First-principles data

## tetragonal CuMgTeI (#113)
DFT-HSE06 results
formation energy: -0.70 eV/atom